Simulation summary

Ba3Fe2O6 (space group I4/mmm), transition: Néel by HSE06 fit to orders => mean-field T_N from exchange constants fitted to magnetic orderings in HSE06 577 K, Curie–Weiss temperature ΘCW from a spin-model fit to HSE06 energies of magnetic orders -648 K, spin-wave bandwidth (HSE06, total-energy mapping) 60 meV, spin-wave velocity (HSE06, total-energy mapping) 25.5 km s⁻¹
BaNiF4 (space group Cmc21), transition: Néel by HSE06 fit to orders => mean-field T_N from exchange constants fitted to magnetic orderings in HSE06 108 K, Curie–Weiss temperature ΘCW from a spin-model fit to HSE06 energies of magnetic orders -111 K, spin-wave bandwidth (HSE06, total-energy mapping) 28 meV, spin-wave velocity (HSE06, total-energy mapping) 14.4 km s⁻¹
FeVMoO7 (space group P-1, #2), transition: Néel by HSE06 fit to orders => mean-field T_N from exchange constants fitted to magnetic orderings in HSE06 10 K, Curie–Weiss temperature ΘCW from a spin-model fit to HSE06 energies of magnetic orders -22 K, spin-wave bandwidth (HSE06, total-energy mapping) 2 meV, spin-wave velocity (HSE06, total-energy mapping) 0.8 km s⁻¹